monoclinic ScB2N3 (100) surface (C2/m), 10.9 Å thick film
functional: r2SCAN
remark: doubtful: it includes the strain energy of another functional's geometry
E_surf: 0.42 J m⁻²